TiRuIrSn [I-4m2] was studied in LAK, where its E_form equals -0.6 eV per atom.

Within DFT-LDA, HfNi2Si2 [I4/mmm] (remark: doubtful: it includes the strain energy of another functional's geometry) is found to have an E_form of -0.8 eV per atom.

Within GGA-PBEsol, ScB3N4 [P-43m] is found to have a V/N of 8 Å³/atom.

Within r²SCAN, L21 Co2MnGa (+0.8% [110] uniaxial strain) is found to have a min. optical phonon freq. at Γ (imag. as negative) of 223.0 cm^-1.

Within DFT-LDA, AgCd2AlSe4 [I-42m] is found to have an orientationally averaged effective hole mass (harmonic average) of 0.259 m0.

Within PBEsol+DMFT, MgYNi2Ga2 [C2/m] is found to have a maximum dynamically screened moment of a d shell in the paramagnetic state of 0.041 μ_B, a highest instantaneous on-site magnetic moment of the d electrons of 0.968 μ_B and a quasi-particle mass in units of the bare band mass of 1.153.

Within GGA-PBEsol, Ca2Cu2AsBi [Amm2] is found to have a V/N of 22 Å³/atom.

Within rev-vdW-DF2, PtS2 [R-3m] (-1.2% (0001) biaxial strain) is found to have a unit-cell edge length a of 3.526 Å, a c-axis length of 31.66 Å, a theoretical density of 7.575 g cm⁻³, an average nearest-neighbor distance ⟨d_NN⟩ of 2.391 Å, a shortest bond length from Pt to its first coordination sphere of 2.388 Å and a longest Pt bond length in the first coordination shell of 2.398 Å. In the lab, unstrained PtS2 (hexagonal, P-3m1) shows a density of 7.85 g/cm³ (298 K).

Within SCAN, PtAg3 [Pm-3m] (at 2 GPa) is found to have a ⟨v_F⟩ of 9.186 10⁵ m/s.

Within SevenNet-l3i5 (machine-learned potential), Hf2ZrMoN4 [Pmmm] is found to have a bulk elastic modulus of 257 GPa.

Within r²SCAN, BaCaAg2Te2F2 [P4mm] (at 2 GPa) (remark: without LO-TO splitting) is found to have a maximum zone-center phonon frequency (no LO-TO splitting) of 271 cm^-1.

Within GGA-PBEsol, YAlF6 [Fm-3m] is found to have a min. optical phonon freq. at Γ (imag. as negative) of 21.46 cm^-1, a ⟨ε_∞⟩ of 1.969, an orientationally averaged refractive index in the long-wavelength limit of 1.403 and a refractive index difference n_e − n_o of 0.000.